First-principles data

With LDA, we obtain for Mn3SiC [I4/mcm] a ΔEf of -0.28 eV atom⁻¹.

Calculations on Sr2CuFeO6 [P4/mmm] with r²SCAN yield a ΔEf of -1.92 eV atom⁻¹.